According to LDA, SnSiC2 [P63mc] (-1.5% [0001] uniaxial strain) has a computed smallest direct gap of 2.287 eV.

At the GLLB-SC level, cubic double perovskite Ba2ZnWO6 (-1.2% [110] uniaxial strain) (remark: doubtful) shows an electron effective mass of 2.03 electron masses.

At the PBE level, Cr4Hf2Si5 [Ibam] shows a magnetic moment of 0.0 μB per atom.

At the GLLB-SC level, CuCo4AlSe8 [F-43m] shows an electron effective mass of 0.41 electron masses.

At the PET-MAD-S 1.6 (machine-learned potential) level, VW3CN3 [P3m1] ([11-20], [1-100] shear strain component = +1.5%) shows an energy relative to the unstrained cell of 0.985 meV/atom and a shear stress of 2.371 GPa.

At the PBEsol level, TiSi2O6 [C222] (in the unit cell of SnSi2O6) shows a computed band gap of 4.1 eV.

According to PBEsol, a nanosheet of ZrTiSe4 (remark: doubtful) has a density of states within about 0.2 eV of the Fermi level of 0.174 states/eV per atom.

According to PBE, a nanosheet of CuBr has a mean distance to the nearest neighbour of 2.529 Å, a height between the outermost atoms of 3.236 Å and a mean distance from the Br site to its 4 nearest neighbours of 2.529 Å.